Simulation summary

crystal & symmetry & system & functional & result \\
\hline
Cu3MgGaSnO6 & C2 & - & DFT-HSE06 & calculated E$_{gap}$ 2.32 eV \\
Fe2Mo3O12 & R-3 & (01-12) surface, slab: large & the study of adsorption in HSE06 (starting from r2SCAN's structures) & hybrid-DFT (HSE06) adsorption energy for *Cl 2.22 eV; hybrid-DFT (HSE06) adsorption energy for *F 2.73 eV; HSE06 adsorption energy difference ΔE_Cl* − ΔE_F* -0.51 eV \\
Ho$_{2}$Te$_{4}$O$_{11}$ & C2/c & - & DFT-r2SCAN & bulk modulus B 64 GPa \\
MnFeAs$_{2}$ & P2$_{1}$/m & no spin & DFT-r2SCAN & average volume per atom 13.1 Å³ per atom \\
Li$_{3}$DyAs$_{2}$ & P$\bar{3}$m1 & - & DFT-r2SCAN & bulk modulus B 59 GPa \\
Ac$_{3}$MnSi$_{5}$ & P$\bar{6}$2m & - & DFT-r2SCAN & crystal density 6.79 g/cm³; energy relative to the most stable decomposition products 10 meV/atom; atomisation energy per atom 4.74 eV/atom; electronic DOS g(E$_{F}$) 0.41 per eV per atom \\
VMn$_{3}$Co$_{4}$ (110) & Im$\bar{3}$m & - & DFT-r2SCAN & surface energy 2.56 J/m2 \\
MnFe & Pm-3m & - & DFT-r2SCAN & largest site-resolved magnetic moment 3.26 μ_B; magnetisation μ$_{0M}$ 0.00 T; magnitude of the spin polarisation of the Fermi-level density of states 0.00 %; E(lowest non-FM order) − E(FM) -123 meV per magnetic atom \\
V5O12 & P-1 & - & r2SCAN+U & magnetic moment 0.00 μB per atom \\
Cs$_{2}$Cu$_{2}$SnS$_{4}$ & Fddd & - & the study of doping limits (r2SCAN, against HSE06's band edges) & E$_{pin}$(p-type) − E$_{VBM}$ 0.50 eV; n-type pinning energy below the CBM 0.71 eV \\
NaMgZnBeScSe$_{5}$ & P1 & - & DFT-r2SCAN & average volume per atom 21.4 Å³ per atom \\
L10 PdAg (100) & P4/mmm & - & r2SCAN+rVV10 & E$_{vac}$ − E$_{F}$ 4.78 eV \\